[DFT (LDA)] In3AlP4 (space group P-4m2, No. 115), neutral O_i center, 32-atom cell, from the pure elements (remark: doubtful: it includes the strain energy of another functional's geometry): defect formation enthalpy ΔHf = -2.62 eV
[DFT (PBE)] Ga2Al3As3Sb2 (space group P1, No. 1), neutral Al_Sb center (next to 3 Al and 1 Ga), 30-atom cell, from the pure elements: defect formation enthalpy ΔHf = 2.11 eV